Computed values

| formula | symmetry | case | functional | remark | indium-115 isotropic HFC constant [MHz] | b(¹¹⁵In) (A∥ = a + 2b) [MHz] |
|---|---|---|---|---|---|---|
| bixbyite In2O3 | Ia-3 | Sn on In's site next to Zn on In's site, charge +1, spin 1/2, on the In site with 6 O at a mean 2.19 Å and the In site with 6 O at a mean 2.19 Å, about C1 symmetry, nucleus: In with 6 O at 2.12 to 2.29 Å, 4.79 Å from the atom with the most spin | DD-PBE0 on HSE06 geometries | a lower, rearranged state exists; the isotropic part lacks core polarization | -43.7 | 1.58 |
| monoclinic InGaZnO₄ | P2/m, no. 10 | Ga-site Tc, Ga and Zn ordered in rows, charge +1, spin 3/2, about Cs symmetry, nucleus: In with 6 O at 2.13 to 2.23 Å, 3.66 Å from the atom with the most spin, mean of 2 alike | DD-PBE0 on HSE06 geometries | the isotropic part lacks core polarization | 19.0 | 1.33 |